Relaxed structures from a DFT study of the step B-O-H* + HfCl4 → B-O-HfCl3* + HCl (earlier: BCl3 binds at O-H and loses Cl as HCl, then H2O replaces the grafted group's Cl with OH, releasing HCl (twice)) on α-cristobalite SiO2(101) with 4.9 single silanols per nm²

They can include metastable forms, forms that only their symmetry keeps from distorting, and reference structures, such as a clean host or a free molecule. Many lattices were held, and may come from another functional. Learned potentials proposed many of the starting structures, and made any amorphous part.

A slab (1 B, 17 H, 66 O and 32 Si atoms), relaxed in r2SCAN+rVV10 with the first 40 atoms held:
116
Lattice="12.8567 0 0 -2.0524 12.6918 0 0 0 20" pbc="T T F"
H 7.08 2.814 4.75
H 3.353 5.987 4.75
H -0.375 9.16 4.75
H 8.755 12.333 4.75
H 1.73 0.184 5.224
H 10.859 3.357 5.224
H 7.132 6.53 5.224
H 3.405 9.703 5.224
O 5.86 1.102 6.082
Si 6.589 2.542 6.105
O 2.133 4.275 6.082
Si 2.862 5.715 6.105
O 11.262 7.448 6.082
Si -0.866 8.888 6.105
O 7.535 10.621 6.082
Si 8.264 12.061 6.105
O 9.266 0.518 6.524
O 5.539 3.691 6.524
O 1.812 6.864 6.524
O 10.942 10.037 6.524
Si 2.254 0.294 6.593
O 0 2.816 6.648
Si 11.383 3.467 6.593
O 9.129 5.989 6.648
Si 7.656 6.64 6.593
O 5.402 9.162 6.648
Si 3.929 9.813 6.593
O 1.675 12.335 6.648
O 2.383 1.84 7.04
O 11.512 5.013 7.04
O 7.785 8.186 7.04
O 4.058 11.358 7.04
Si 5.232 0.017 7.095
Si 1.505 3.19 7.095
Si 10.634 6.363 7.095
Si 6.907 9.536 7.095
O 7.806 2.577 7.164
O 4.078 5.75 7.164
O 0.351 8.923 7.164
O 9.48 12.096 7.164
Si 9.111 1.723 7.597
O 10.41 2.681 7.614
Si 5.378 4.892 7.607
O 6.68 5.848 7.616
Si 1.647 8.065 7.601
O 2.955 9.016 7.62
Si 10.773 11.237 7.599
O -0.771 12.183 7.62
O 5.267 0.606 8.606
O 1.548 3.833 8.57
O 10.688 7.016 8.566
O 6.914 10.154 8.588
O 8.956 1.147 9.093
O 5.188 4.323 9.109
O 1.412 7.503 9.1
O 10.5 10.66 9.081
O 9.227 5.318 9.921
O 0.19 2.07 9.96
Si 0.917 3.517 10.016
Si 10.02 6.727 9.999
O 1.806 11.587 10.013
Si 4.643 0.321 10.069
O 5.514 8.48 10.05
Si 6.3 9.901 10.059
O 3.618 1.512 10.442
O -0.149 4.676 10.377
O 8.996 7.917 10.357
O 5.303 11.107 10.446
Si 9.466 1.378 10.613
Si 5.689 4.496 10.644
Si 1.918 7.621 10.629
Si 11.049 10.802 10.594
O -0.339 10.127 10.657
O 7.177 3.902 10.839
O 3.402 7.016 10.771
O 10.931 0.747 10.858
O 9.593 2.945 10.985
O -1.63 12.348 11.024
Si 12.49 1.065 11.114
O 2.092 3.556 11.122
Si 8.719 4.297 11.079
O 5.78 6.055 11.068
O 11.18 6.704 11.126
Si 4.921 7.422 11.129
O 2.023 9.171 11.121
Si 1.156 10.54 11.058
O 5.779 0.293 11.223
O 7.483 9.902 11.158
Si 3.39 2.684 11.546
Si -0.38 5.816 11.504
Si 8.784 9.02 11.526
O 8.395 0.644 11.556
O 4.68 3.664 11.594
O 0.907 6.798 11.585
O 10.062 10.013 11.599
Si 5.143 12.261 11.584
O 8.925 5.02 12.53
O 1.161 11.233 12.527
O -0.126 1.768 12.565
O 4.922 8.086 12.616
H 0.784 1.736 12.9
H 9.819 4.957 12.897
O -0.742 5.116 12.929
O 8.485 8.283 12.941
O 2.989 2.068 12.988
H 8.685 7.34 12.994
H 5.776 8.292 13.015
H -0.403 4.225 13.077
O 5.168 11.692 13.088
H 2.876 9.514 13.323
H 3.486 1.337 13.395
H 4.518 11.032 13.378
B 2.064 11.316 13.535
O 2.938 10.31 13.869
O 2.11 12.491 14.235
H 2.807 12.512 14.898

A slab (1 B, 17 H, 66 O and 32 Si atoms), relaxed in rev-vdW-DF2 with the first 40 atoms held:
116
Lattice="12.8567 0 0 -2.0524 12.6918 0 0 0 20" pbc="T T F"
H 7.08 2.814 4.75
H 3.353 5.987 4.75
H -0.375 9.16 4.75
H 8.755 12.333 4.75
H 1.73 0.184 5.224
H 10.859 3.357 5.224
H 7.132 6.53 5.224
H 3.405 9.703 5.224
O 5.86 1.102 6.082
Si 6.589 2.542 6.105
O 2.133 4.275 6.082
Si 2.862 5.715 6.105
O 11.262 7.448 6.082
Si -0.866 8.888 6.105
O 7.535 10.621 6.082
Si 8.264 12.061 6.105
O 9.266 0.518 6.524
O 5.539 3.691 6.524
O 1.812 6.864 6.524
O 10.942 10.037 6.524
Si 2.254 0.294 6.593
O 0 2.816 6.648
Si 11.383 3.467 6.593
O 9.129 5.989 6.648
Si 7.656 6.64 6.593
O 5.402 9.162 6.648
Si 3.929 9.813 6.593
O 1.675 12.335 6.648
O 2.383 1.84 7.04
O 11.512 5.013 7.04
O 7.785 8.186 7.04
O 4.058 11.358 7.04
Si 5.232 0.017 7.095
Si 1.505 3.19 7.095
Si 10.634 6.363 7.095
Si 6.907 9.536 7.095
O 7.806 2.577 7.164
O 4.078 5.75 7.164
O 0.351 8.923 7.164
O 9.48 12.096 7.164
Si 9.113 1.718 7.618
O 10.42 2.682 7.646
Si 5.379 4.887 7.629
O 6.689 5.849 7.648
Si 1.648 8.061 7.623
Si 10.773 11.232 7.621
O 2.964 9.017 7.652
O -0.762 12.183 7.651
O 5.268 0.617 8.619
O 1.552 3.844 8.58
O 10.691 7.027 8.577
O 6.914 10.168 8.599
O 8.944 1.13 9.122
O 5.177 4.299 9.136
O 1.403 7.486 9.13
O 10.483 10.646 9.111
O 9.224 5.308 9.942
O 0.196 2.055 9.98
Si 0.908 3.523 10.032
Si 10.01 6.735 10.016
O 1.808 11.573 10.031
Si 4.634 0.327 10.09
O 5.514 8.471 10.07
Si 6.289 9.911 10.077
O -0.184 4.68 10.382
O 8.963 7.925 10.364
O 3.581 1.514 10.461
O 5.269 11.117 10.461
Si 9.479 1.358 10.648
Si 11.056 10.777 10.631
Si 5.702 4.469 10.677
Si 1.93 7.596 10.668
O -0.331 10.071 10.673
O 3.417 6.965 10.803
O 10.944 0.692 10.884
O 7.192 3.842 10.864
O 9.645 2.934 11.024
Si 8.734 4.278 11.117
O 5.831 6.039 11.099
Si 1.165 10.518 11.09
O -1.586 12.329 11.071
Si 12.506 1.046 11.153
O 2.081 3.592 11.158
O 11.168 6.736 11.165
Si 4.941 7.401 11.167
O 2.061 9.154 11.171
O 7.474 9.939 11.194
O 5.762 0.321 11.271
Si -0.4 5.811 11.539
O 8.399 0.644 11.615
Si 3.37 2.686 11.587
O 0.911 6.78 11.644
Si 8.762 9.017 11.563
Si 5.129 12.264 11.629
O 4.685 3.651 11.653
O 10.068 9.993 11.659
O -0.124 1.766 12.613
O 8.926 5.011 12.581
O 1.142 11.226 12.566
O 4.941 8.062 12.669
H 0.8 1.743 12.949
H 9.834 4.95 12.948
O 2.937 2.066 13.034
O -0.79 5.089 12.962
H 8.646 7.308 13.024
O 8.422 8.258 12.973
H -0.453 4.183 13.098
H 5.81 8.248 13.072
O 5.155 11.679 13.14
H 2.863 9.501 13.406
H 4.484 11.028 13.439
H 3.439 1.333 13.46
B 2.021 11.308 13.606
O 2.908 10.308 13.957
O 2.03 12.487 14.319
H 2.702 12.512 15.021

A slab (1 B, 17 H, 66 O and 32 Si atoms), relaxed in PBEsol with the first 40 atoms held:
116
Lattice="12.8567 0 0 -2.0524 12.6918 0 0 0 20" pbc="T T F"
H 7.08 2.814 4.75
H 3.353 5.987 4.75
H -0.375 9.16 4.75
H 8.755 12.333 4.75
H 1.73 0.184 5.224
H 10.859 3.357 5.224
H 7.132 6.53 5.224
H 3.405 9.703 5.224
O 5.86 1.102 6.082
Si 6.589 2.542 6.105
O 2.133 4.275 6.082
Si 2.862 5.715 6.105
O 11.262 7.448 6.082
Si -0.866 8.888 6.105
O 7.535 10.621 6.082
Si 8.264 12.061 6.105
O 9.266 0.518 6.524
O 5.539 3.691 6.524
O 1.812 6.864 6.524
O 10.942 10.037 6.524
Si 2.254 0.294 6.593
O 0 2.816 6.648
Si 11.383 3.467 6.593
O 9.129 5.989 6.648
Si 7.656 6.64 6.593
O 5.402 9.162 6.648
Si 3.929 9.813 6.593
O 1.675 12.335 6.648
O 2.383 1.84 7.04
O 11.512 5.013 7.04
O 7.785 8.186 7.04
O 4.058 11.358 7.04
Si 5.232 0.017 7.095
Si 1.505 3.19 7.095
Si 10.634 6.363 7.095
Si 6.907 9.536 7.095
O 7.806 2.577 7.164
O 4.078 5.75 7.164
O 0.351 8.923 7.164
O 9.48 12.096 7.164
Si 9.115 1.722 7.613
O 10.418 2.683 7.633
Si 5.381 4.89 7.625
O 6.687 5.85 7.635
Si 1.649 8.064 7.619
O 2.962 9.017 7.64
Si 10.775 11.235 7.615
O -0.763 12.183 7.639
O 5.258 0.597 8.622
O 1.553 3.838 8.577
O 10.694 7.017 8.574
O 6.911 10.141 8.606
O 8.968 1.158 9.126
O 5.198 4.323 9.14
O 1.407 7.517 9.134
O 10.488 10.675 9.111
O 9.195 5.326 9.931
O 0.196 2.054 9.972
Si 0.911 3.515 10.025
Si 10.004 6.734 10.007
Si 4.637 0.318 10.097
O 5.475 8.491 10.093
Si 6.289 9.904 10.087
O 1.8 11.574 10.061
O 8.981 7.939 10.344
O -0.178 4.671 10.369
O 3.6 1.513 10.468
O 5.305 11.136 10.462
Si 11.03 10.808 10.638
Si 9.47 1.402 10.658
Si 5.681 4.503 10.691
Si 1.895 7.617 10.681
O -0.359 10.112 10.697
O 3.38 7.002 10.841
O 10.935 0.766 10.939
O 7.172 3.908 10.929
O 9.605 2.974 11.04
O 2.082 3.585 11.144
Si 8.72 4.328 11.136
O 5.775 6.067 11.121
Si 1.134 10.539 11.117
O -1.63 12.351 11.099
Si 12.504 1.086 11.173
O 11.159 6.716 11.152
Si 4.901 7.433 11.194
O 2.004 9.164 11.211
O 7.461 9.901 11.21
O 5.769 0.31 11.265
Si -0.413 5.794 11.522
O 8.391 0.673 11.608
Si 3.369 2.686 11.58
O 4.668 3.663 11.647
O 0.88 6.776 11.635
Si 8.769 9.003 11.559
Si 5.143 12.274 11.626
O 10.043 10.014 11.652
O -0.074 1.831 12.608
O 8.972 5.081 12.576
O 1.111 11.25 12.588
O 4.911 8.09 12.692
H 0.87 1.825 12.898
H 9.904 5.024 12.892
O -0.818 5.056 12.931
O 2.919 2.073 13.022
H -0.508 4.132 13.029
H 8.662 7.257 12.959
O 8.479 8.22 12.959
H 5.785 8.313 13.066
O 5.168 11.701 13.136
H 2.893 9.594 13.388
H 4.452 11.098 13.449
H 3.41 1.326 13.451
B 2.024 11.381 13.585
O 2.942 10.41 13.928
O 2.03 12.574 14.269
H 2.733 12.633 14.939

A slab (1 B, 3 Cl, 16 H, 1 Hf, 66 O and 32 Si atoms), relaxed in r2SCAN+rVV10 with the first 40 atoms held:
119
Lattice="12.8567 0 0 -2.0524 12.6918 0 0 0 22" pbc="T T F"
H 7.08 2.814 4.75
H 3.353 5.987 4.75
H -0.375 9.16 4.75
H 8.755 12.333 4.75
H 1.73 0.184 5.224
H 10.859 3.357 5.224
H 7.132 6.53 5.224
H 3.405 9.703 5.224
O 5.86 1.102 6.082
Si 6.589 2.542 6.105
O 2.133 4.275 6.082
Si 2.862 5.715 6.105
O 11.262 7.448 6.082
Si -0.866 8.888 6.105
O 7.535 10.621 6.082
Si 8.264 12.061 6.105
O 9.266 0.518 6.524
O 5.539 3.691 6.524
O 1.812 6.864 6.524
O 10.942 10.037 6.524
Si 2.254 0.294 6.593
O 0 2.816 6.648
Si 11.383 3.467 6.593
O 9.129 5.989 6.648
Si 7.656 6.64 6.593
O 5.402 9.162 6.648
Si 3.929 9.813 6.593
O 1.675 12.335 6.648
O 2.383 1.84 7.04
O 11.512 5.013 7.04
O 7.785 8.186 7.04
O 4.058 11.358 7.04
Si 5.232 0.017 7.095
Si 1.505 3.19 7.095
Si 10.634 6.363 7.095
Si 6.907 9.536 7.095
O 7.806 2.577 7.164
O 4.078 5.75 7.164
O 0.351 8.923 7.164
O 9.48 12.096 7.164
Si 9.111 1.723 7.598
O 10.41 2.68 7.615
Si 5.378 4.893 7.608
O 6.68 5.849 7.614
Si 1.648 8.064 7.601
O 2.953 9.02 7.619
Si 10.775 11.237 7.599
O -0.771 12.185 7.619
O 5.241 0.619 8.596
O 1.545 3.839 8.569
O 10.669 7.018 8.567
O 6.929 10.155 8.587
O 8.956 1.15 9.099
O 5.196 4.328 9.112
O 1.427 7.487 9.094
O 10.518 10.658 9.082
O 0.181 2.109 9.976
Si 0.908 3.556 10.021
O 9.214 5.34 9.953
Si 10.004 6.751 10.007
O 5.487 8.503 10.043
Si 6.29 9.907 10.044
Si 4.605 0.39 10.061
O 1.787 11.652 10.09
O 3.6 1.593 10.416
O -0.154 4.725 10.366
O 8.984 7.952 10.357
O 5.29 11.133 10.389
Si 9.484 1.385 10.614
Si 5.693 4.517 10.647
Si 1.93 7.641 10.623
Si 11.056 10.821 10.598
O -0.336 10.144 10.699
O 3.409 7.029 10.794
O 10.945 0.759 10.862
O 7.173 3.908 10.853
O 9.581 2.948 10.993
O -1.614 12.371 11.004
Si 12.504 1.085 11.123
O 2.072 3.609 11.138
Si 8.713 4.306 11.106
O 5.802 6.081 11.052
O 11.171 6.747 11.128
Si 4.93 7.437 11.139
O 2.049 9.2 11.058
Si 1.164 10.549 11.098
O 5.798 0.413 11.164
O 7.447 9.931 11.174
Si -0.385 5.861 11.5
Si 8.766 9.053 11.528
Si 5.111 12.317 11.469
O 8.428 0.604 11.558
Si 3.376 2.739 11.556
O 4.665 3.717 11.601
O 0.903 6.842 11.582
O 10.038 10.054 11.591
O -0.114 1.761 12.582
O 8.925 5.011 12.558
O 4.984 8.11 12.62
O 1.182 11.145 12.603
H 0.793 1.729 12.926
H 9.806 4.917 12.948
O -0.754 5.169 12.925
O 8.45 8.331 12.943
O 2.999 2.081 12.979
O 4.898 11.624 12.959
H -0.333 4.33 13.145
H 8.763 7.428 13.073
H 5.814 8.074 13.111
H 5.53 10.927 13.21
H 3.577 1.396 13.383
B 2.043 11.455 13.593
H 2.873 9.595 14.018
O 2.412 12.684 13.992
O 2.728 10.486 14.358
Cl 7.303 1.524 14.819
Hf 4.09 12.212 15.085
Cl 5.698 10.48 15.515
Cl 3.184 12.411 17.208

A slab (1 B, 3 Cl, 16 H, 1 Hf, 66 O and 32 Si atoms), relaxed in rev-vdW-DF2 with the first 40 atoms held:
119
Lattice="12.8567 0 0 -2.0524 12.6918 0 0 0 22" pbc="T T F"
H 7.08 2.814 4.75
H 3.353 5.987 4.75
H -0.375 9.16 4.75
H 8.755 12.333 4.75
H 1.73 0.184 5.224
H 10.859 3.357 5.224
H 7.132 6.53 5.224
H 3.405 9.703 5.224
O 5.86 1.102 6.082
Si 6.589 2.542 6.105
O 2.133 4.275 6.082
Si 2.862 5.715 6.105
O 11.262 7.448 6.082
Si -0.866 8.888 6.105
O 7.535 10.621 6.082
Si 8.264 12.061 6.105
O 9.266 0.518 6.524
O 5.539 3.691 6.524
O 1.812 6.864 6.524
O 10.942 10.037 6.524
Si 2.254 0.294 6.593
O 0 2.816 6.648
Si 11.383 3.467 6.593
O 9.129 5.989 6.648
Si 7.656 6.64 6.593
O 5.402 9.162 6.648
Si 3.929 9.813 6.593
O 1.675 12.335 6.648
O 2.383 1.84 7.04
O 11.512 5.013 7.04
O 7.785 8.186 7.04
O 4.058 11.358 7.04
Si 5.232 0.017 7.095
Si 1.505 3.19 7.095
Si 10.634 6.363 7.095
Si 6.907 9.536 7.095
O 7.806 2.577 7.164
O 4.078 5.75 7.164
O 0.351 8.923 7.164
O 9.48 12.096 7.164
Si 9.113 1.718 7.619
O 10.42 2.681 7.647
Si 5.379 4.887 7.63
O 6.689 5.85 7.646
Si 1.649 8.059 7.623
Si 10.776 11.232 7.621
O 2.962 9.021 7.651
O -0.761 12.185 7.651
O 5.242 0.629 8.609
O 1.547 3.85 8.58
O 10.672 7.028 8.578
O 6.927 10.168 8.599
O 8.946 1.131 9.128
O 5.183 4.303 9.138
O 1.419 7.466 9.122
O 10.502 10.644 9.113
O 0.184 2.096 9.998
Si 0.899 3.563 10.038
O 9.211 5.33 9.973
Si 9.994 6.759 10.025
Si 4.593 0.397 10.08
O 5.486 8.494 10.066
Si 6.278 9.918 10.064
O 1.785 11.64 10.112
O 3.562 1.599 10.43
O -0.189 4.73 10.374
O 8.951 7.96 10.366
O 5.253 11.142 10.408
Si 9.498 1.365 10.649
Si 11.065 10.796 10.636
Si 5.706 4.489 10.68
Si 1.943 7.614 10.659
O -0.327 10.086 10.717
O 3.424 6.973 10.826
O 10.959 0.703 10.892
O 7.187 3.846 10.876
O 9.634 2.937 11.03
Si 8.728 4.287 11.142
O 5.853 6.064 11.08
O 2.094 9.183 11.097
Si 1.175 10.526 11.132
O -1.567 12.353 11.05
O 5.781 0.446 11.207
Si 12.522 1.066 11.165
O 2.061 3.645 11.175
O 11.158 6.777 11.168
Si 4.949 7.413 11.177
O 7.435 9.967 11.212
Si -0.404 5.858 11.537
Si 5.094 12.324 11.513
O 8.433 0.601 11.617
Si 3.356 2.742 11.596
O 0.906 6.829 11.641
Si 8.745 9.052 11.565
O 4.671 3.705 11.66
O 10.043 10.038 11.654
O -0.108 1.756 12.633
O 8.924 5.001 12.608
O 5.001 8.081 12.675
O 1.169 11.12 12.651
H 0.814 1.732 12.975
O 2.952 2.073 13.022
H 9.821 4.915 12.994
O -0.797 5.146 12.963
O 8.39 8.309 12.978
O 4.866 11.63 13.015
H 8.711 7.396 13.103
H 5.857 8.062 13.144
H -0.387 4.285 13.167
H 5.53 10.96 13.297
H 3.532 1.377 13.436
B 2.015 11.442 13.661
H 2.872 9.586 14.107
O 2.362 12.688 14.062
O 2.705 10.485 14.448
Cl 7.246 1.587 14.866
Hf 4.059 12.26 15.163
Cl 5.707 10.558 15.595
Cl 3.166 12.468 17.297

A slab (1 B, 3 Cl, 16 H, 1 Hf, 66 O and 32 Si atoms), relaxed in PBEsol with the first 40 atoms held:
119
Lattice="12.8567 0 0 -2.0524 12.6918 0 0 0 22" pbc="T T F"
H 7.08 2.814 4.75
H 3.353 5.987 4.75
H -0.375 9.16 4.75
H 8.755 12.333 4.75
H 1.73 0.184 5.224
H 10.859 3.357 5.224
H 7.132 6.53 5.224
H 3.405 9.703 5.224
O 5.86 1.102 6.082
Si 6.589 2.542 6.105
O 2.133 4.275 6.082
Si 2.862 5.715 6.105
O 11.262 7.448 6.082
Si -0.866 8.888 6.105
O 7.535 10.621 6.082
Si 8.264 12.061 6.105
O 9.266 0.518 6.524
O 5.539 3.691 6.524
O 1.812 6.864 6.524
O 10.942 10.037 6.524
Si 2.254 0.294 6.593
O 0 2.816 6.648
Si 11.383 3.467 6.593
O 9.129 5.989 6.648
Si 7.656 6.64 6.593
O 5.402 9.162 6.648
Si 3.929 9.813 6.593
O 1.675 12.335 6.648
O 2.383 1.84 7.04
O 11.512 5.013 7.04
O 7.785 8.186 7.04
O 4.058 11.358 7.04
Si 5.232 0.017 7.095
Si 1.505 3.19 7.095
Si 10.634 6.363 7.095
Si 6.907 9.536 7.095
O 7.806 2.577 7.164
O 4.078 5.75 7.164
O 0.351 8.923 7.164
O 9.48 12.096 7.164
Si 9.115 1.722 7.615
O 10.418 2.682 7.635
Si 5.381 4.89 7.624
O 6.686 5.852 7.634
Si 1.65 8.062 7.618
O 2.96 9.021 7.639
Si 10.777 11.235 7.616
O -0.763 12.185 7.639
O 5.24 0.612 8.61
O 1.55 3.842 8.577
O 10.683 7.022 8.573
O 6.906 10.151 8.605
O 8.969 1.161 9.134
O 5.205 4.321 9.138
O 1.428 7.49 9.124
O 10.509 10.671 9.114
O 9.192 5.342 9.95
O 0.19 2.089 9.991
Si 0.906 3.551 10.033
Si 9.997 6.754 10.011
Si 4.603 0.391 10.085
O 5.455 8.514 10.094
Si 6.28 9.914 10.082
O 1.789 11.643 10.134
O 8.971 7.965 10.34
O 3.582 1.597 10.427
O -0.178 4.715 10.365
O 5.289 11.151 10.459
Si 11.043 10.82 10.644
Si 9.491 1.411 10.661
Si 5.69 4.517 10.687
Si 1.915 7.632 10.671
O -0.346 10.131 10.74
O 10.951 0.777 10.946
O 7.175 3.91 10.932
O 3.394 7.01 10.868
O 9.601 2.979 11.045
O 5.807 6.087 11.089
O 2.041 9.191 11.13
O -1.615 12.368 11.083
O 5.791 0.445 11.201
Si 12.521 1.102 11.186
O 2.067 3.634 11.162
Si 8.72 4.338 11.151
O 11.155 6.757 11.151
Si 4.919 7.44 11.204
O 7.447 9.936 11.213
Si 1.155 10.548 11.155
Si -0.412 5.839 11.521
Si 5.106 12.346 11.537
O 8.429 0.641 11.619
Si 3.36 2.736 11.586
O 0.882 6.821 11.632
Si 8.758 9.029 11.554
O 10.033 10.039 11.648
O 4.661 3.712 11.65
O -0.053 1.817 12.629
O 8.974 5.084 12.59
O 4.994 8.085 12.704
O 1.159 11.153 12.665
H 0.891 1.811 12.922
H 9.902 5.021 12.915
O -0.824 5.114 12.932
O 2.945 2.069 13.006
H 8.693 7.309 12.998
O 8.436 8.253 12.951
H -0.46 4.221 13.09
H 5.872 8.1 13.132
O 4.865 11.72 13.059
H 3.518 1.361 13.429
H 5.543 11.096 13.421
B 1.997 11.492 13.67
O 4.37 0.052 14.071
H 2.881 9.656 14.12
O 2.696 10.551 14.459
Cl 7.17 1.643 15.001
Hf 4 12.313 15.187
Cl 5.667 10.638 15.597
Cl 3.093 12.438 17.306
